First-principles data

| Crystal | Space group | Theory | Formation energy from the elements [eV per atom] |
|---|---|---|---|
| NaReS4 | I41/amd | PET-MAD-S 1.6 (machine-learned potential) | -0.49 |